{"compound": "KLiMnCl6", "space_group": "P312, trigonal", "method": "MACE-MPA-0 (machine-learned potential)", "shear modulus (Hill average) [GPa]": 5.24, "Young's modulus (Hill average) [GPa]": 13.62, "elastic constant C11 [GPa]": 22.76, "elastic constant C12 [GPa]": 9.40, "elastic constant C13 [GPa]": 6.12, "elastic constant C33 [GPa]": 15.58}
{"compound": "Mn3GeTe4", "space_group": "I-42m, tetragonal", "method": "PBEsol", "remark": "not the ground state", "energy of formation [eV/atom]": 0.15}